Computed values

| Compound | Space group | Functional | Remark | Formation energy per atom [eV/atom] |
|---|---|---|---|---|
| tetragonal GaCd3In4Zr8 | I4/mmm, No. 139 | PET-OMat-S (machine-learned potential) | - | -0.26 |
| Tl3Na6SbAs2O12 | I222 | r2SCAN meta-GGA | - | -1.62 |
| monoclinic Mo2CoSi2 | C2/m, No. 12 | r2SCAN+rVV10 | doubtful: it includes the strain energy of another functional's geometry | -0.32 |
| TiNbZn4 | F-43m | PET-MAD-S 1.6 (machine-learned potential) | - | -0.23 |
| trigonal PbLi2F6 | P-31m, No. 162 | BLYP | - | -2.53 |
| orthorhombic PtO2F | C2221, No. 20 | DFT (PBEsol) | - | -0.35 |
| MgYAu2 | P63/mmc | OFR2 | - | -0.79 |
| hexagonal Rh3V | P63/mmc, No. 194 | mBEEF | doubtful: it includes the strain energy of another functional's geometry | -0.46 |
| hexagonal AuMgSb | P63/mmc, No. 194 | HSE06 hybrid DFT | doubtful: it includes the strain energy of another functional's geometry | -0.18 |
| orthorhombic AlGa6PSb6 | Imm2, No. 44 | optB86b-vdW | doubtful: it includes the strain energy of another functional's geometry | -0.16 |
| monoclinic MnZr2Si2 | C2/m, No. 12 | MACE-MPA-0 (machine-learned potential) | - | -0.81 |
| tetragonal Hf2SrBaO6 | P4/mmm, No. 123 | DFT-LDA | doubtful: it includes the strain energy of another functional's geometry | -3.69 |
| tetragonal Co3LaPu4 | I4/mcm, No. 140 | r2SCAN meta-GGA | doubtful | 0.01 |
| rhombohedral Ca2TlKBr6 | R3, No. 146 | PET-OMAD-S (machine-learned potential) | - | -1.85 |
| trigonal PtAgTlF6 | P312, No. 149 | DFT (PBEsol) | - | -1.42 |
| trigonal Mo3SnSe2Te6 | P3m1, No. 156 | revTPSS | doubtful: it includes the strain energy of another functional's geometry | -0.28 |
| Co2HfGe2 | I4/mmm | MS0 | - | -0.49 |
| orthorhombic SnCdAg2Se2Te2 | Ama2, No. 40 | r2SCAN meta-GGA | - | -0.25 |
| tetragonal AgCrZr2 | P4/mmm, No. 123 | DFT (PBEsol) | - | 0.01 |
| orthorhombic Ni3Pd3Co2 | Pmmm, No. 47 | SevenNet-l3i5 (machine-learned potential) | - | 0.05 |
| rhombohedral Ga4Co3Pt | R3, No. 146 | DFT (PBEsol) | - | -0.34 |
| trigonal RhNiKCl6 | P-31m, No. 162 | rev-vdW-DF2 | - | -0.99 |
| Li6H2ClF3 | Cm | r2SCAN-L | doubtful: it includes the strain energy of another functional's geometry | -1.93 |
| rhombohedral RuNaO3 | R-3c, No. 167 | r2SCAN meta-GGA | not the ground state | -1.38 |